We ran AFQMC on cohesion (with the RPA's size correction) on Sb2O5 [C2/c] and found that its auxiliary-field QMC cohesive energy E_coh is 4.13 eV atom⁻¹ and its relative correlation contribution to the cohesive energy is 57 %. Measurements on it find a cohesive energy of 4.2 eV per atom.
When MgSnN₂ [No. 33] is calculated with a fit to the RPA's screening (on r2SCAN's bands), the reciprocal screening length is 1.31 Å⁻¹.